First-principles data

The reaction GeH4(g) + H* → GeH3* + H2(g) (exchange with a surface group; the molecule's H atom bonds to the surface group's H atom, and the rest of the molecule stays on the surface) at a surface Ga atom on hydrogen-covered GaN(0001) (H on 3 of every 4 surface atoms, 1.05 nm² slab cell) was studied in r2SCAN+rVV10 (remark: not checked against measurements), where its energy of reaction from isolated reactants to adsorbed products, before any product desorbs equals -0.39 eV and its desorption energy of the gaseous product equals -0.04 eV.
Within optB88-vdW//rev-vdW-DF2, the cleavage of CH2NH* into CH2N* and H* on Al/Cu-terminated η2-CuAl(001) (setting with b shortest and a longest) (remark: not checked against measurements) is found to have a ΔE of reaction with adsorbates at infinite separation of 0.51 eV.
The reaction Sn-O-H* + Ti(OMe)4 → Sn-O-Ti(OMe)3* + MeOH (next cycle's ligand exchange; following O-H* + SnCl4 → O-SnCl3* + HCl and then O-SnCl3* + H2O → O-SnCl2(OH)* + HCl and then O-SnCl2(OH)* + H2O → O-SnCl(OH)2* + HCl and then O-SnCl(OH)2* + H2O → O-Sn(OH)3* + HCl; the grafted Sn is bonded to one O and one OH of the surface) on hydroxylated α-cristobalite SiO2(101) (single silanols, 4.9 OH/nm²) (simulation cell of area 1.63 nm²) was studied in HSE06-D3(BJ)//r2SCAN+rVV10 (remark: not checked against measurements; other bonds change too; the starting surface has a lower form), where its energy of the separated products relative to the separated reactants equals -0.40 eV, its E(adsorbed products before desorption) − E(separated reactants) equals -1.36 eV and its desorption energy of the gas-phase product equals 0.96 eV.
Within ωB97M-V//r2SCAN+rVV10, the ligand transfer F* + NbCl5 → Cl* + NbFCl4, which hands Cl to a top Ga atom (originally bonded to 5 F) on 5-coordinated surface site of GaF3 (01-12) (cell area 2.01 nm²) (remark: not checked against measurements; the ligand ends on another atom) is found to have an energy of the separated products relative to the most strongly bound state found of 1.89 eV.
Within PBE0-D3(BJ) on r2SCAN+rVV10 geometries, the reaction Ge-Ge + CH3OH → Ge-OCH3 + H-Ge of one molecule with one Ge-Ge bond in amorphous GeSe (mean over 3 typical bonds) (remark: the same calculation in r2SCAN+rVV10 missed its lab check on reaction energies; a learned potential made the glass; many such bonds gave no path; at some sites the attacked bond doesn't fully break; at some sites it includes a lasting rearrangement of the glass) is found to have an energy of reaction from the separated gas molecule and glass, negative when energetically favored of 1.24 eV.
Within RPBE//rev-vdW-DF2, the reaction C2H4* → CH2CH* + H* on Al-terminated NiAl(100) (remark: not checked against measurements) is found to have a ΔE of reaction with adsorbates at infinite separation of 0.25 eV.
hydrogen transfer from adsorbed hfac to the Ir(100) surface to form CF3C(O)CC(CF3)O* + H* (hfac: hexafluoroacetylacetonate) was studied in optB88-vdW//rev-vdW-DF2 (remark: not checked against measurements), where its ΔE of reaction with adsorbates at infinite separation equals -0.08 eV.
Within rev-vdW-DF2, CH3CH(CH2)NC(CH2)NCH(CH3)CH3* → CH3CH(CH3)NC(CH2)NCH(CH2)CH2* + H* on the Ni/Si-terminated NiSi(010) surface (lattice parameters b < a < c) (remark: not checked against measurements; the surface itself rearranges) is found to have a ΔE of reaction with adsorbates at infinite separation of 0.38 eV.
The reaction Ge-O + HCl → Ge-Cl + H-O of one molecule with one Ge-O bond in amorphous GeO2 (at one 1.75 Å bond picked for a low transition state, with the attacked Ge bonded to 4 O, and the leaving O to 2 Ge at an angle of 128° to the bond) was studied in r2SCAN+rVV10 (remark: this method missed its lab check on reaction energies; a learned potential made the glass), where its energy of reaction from the separated gas molecule and glass, negative when energetically favored equals -0.41 eV.
Within optB88-vdW//rev-vdW-DF2, CH3NC(CH2)NCH3* → CH3NCNCH3* + CH2* on Cl-precovered, Si-terminated CoSi2(111) (5.4 Cl/nm²) (A = 1.12 nm²) (remark: not checked against measurements; the surface itself rearranges; the layer rearranges into a lower form than its reference; the layer has a lower arrangement that the search missed) is found to have a ΔE of reaction with adsorbates at infinite separation of -0.03 eV.
The etch step F2(g) → F (on a further Si and a further Si) + F (on the site's neighbour Si), with the surface's Si-Si parted (the first reaction of F2 near the Si-Si back bond of (*Si)2(*SiH)SiH; biaxially strained by -2%) on Si(100)-2×1 with the dangling bond of every dimer atom saturated by one H (in-plane cell area of 1.14 nm²) was studied in rev-vdW-DF2//r2SCAN+rVV10 (remark: not checked against measurements), where its E(product) − E(separated reactants) equals -5.26 eV.
Within RPBE//rev-vdW-DF2, the reaction Al(Me-amd)(CH3)2* → Al(CH3)2* + Me-amd* on Al/Cu-terminated θ-CuAl2(101) (Me-amd: N,N'-dimethylacetamidinate) (remark: this method puts whole depositions too far uphill) is found to have a ΔE of reaction with adsorbates at infinite separation of -0.06 eV.